crystal  symmetry  functional  remark  ω_max(Γ) [cm^-1]
tetragonal Fr₂AgScBr₂Cl₄  I4/mmm, #139  PET-MAD-S 1.6 (machine-learned potential)  without LO-TO splitting  273